Computed values

Formula  Symmetry  Case  Theory  Surface energy [J m-2]  experiment
hexagonal Al2O3  P6_3/mmc  (10-10)-oriented surface, 5.2 Å film  DFT (r2SCAN)  1.4  Al2O3 (phase not stated): mean surface energy 0.905 J/m² (face)
orthorhombic Cd2ZnSSe2  Cmc2_1  (110)-oriented surface, 6.2 Å film  DFT (r2SCAN)  0.6  -